monoclinic NaAuS₂O₈ (space group P2₁/c) by PBEsol0 => calculated widest gap near the Fermi level 4.421 eV, calculated gap between filled and empty levels 4.421 eV
Nb2Mo3N5 (space group P-6m2), C substituting for N (site 3 of 3), 1 in 20 by HSE => substitution energy -0.46 eV
monoclinic CoRhAs₂ (space group P2₁/m) by OFR2 (remark: doubtful: it includes the strain energy of another functional's geometry) => energy of formation -0.39 eV/atom
tetragonal Fe₂MnSnN (space group P4/mmm) by GGA-PBEsol (remark: doubtful: the cells may be in different spin or electronic states, so their differences needn't come from the stated change) => lattice constant a 3.835 Å, lattice constant c 3.833 Å
tetragonal Hf₅TaFe₄ (space group P4/mmm), (1 0 1) surface, 9.2 Å film by GGA-PBEsol => surface energy 2.85 J/m2
CaAuInGa (space group C2/m), (100) surface, 5.2 Å film by HSE => calculated band gap 0.00 eV
L12 TiIr₃, (3 1 1) surface, 6.9 Å film by vdW-DF-C09 => work function 4.39 eV
rhombohedral titanium dichloride (space group R3m), atomically thin sheet, 3 layers by r²SCAN+D3(BJ) => hole mass (harmonic mean over directions) 0.600 m_e